DFT results

When interstitial O in InGaZnO4 (P2/m) (Ga and Zn ordered in rows, charge +1, spin 1/2, about Cs symmetry, nucleus: In with 6 O at 2.14 to 2.26 Å, 5.71 Å from the atom with the most spin, mean of 2 alike) is calculated with HSE06 hybrid DFT (remark: the state is in doubt; the isotropic part lacks core polarization), the isotropic ¹¹⁵In hyperfine coupling a is -8.36 MHz and the axial ¹¹⁵In hyperfine coupling b (A∥ = a + 2b) is 0.52 MHz.
When N at an interstitial site (N_i) in NiSi (No. 62) (most favorable position, N surrounded by 2 Si and 3 Ni atoms, supplied by NH3 decomposition with H2 evolution) is calculated with PBEsol on rescaled r²SCAN geometries (remark: not checked against measurements), the solution energy (without zero-point energy) is 2.97 eV and the solution energy (with zero-point energy from r2SCAN) is 2.58 eV.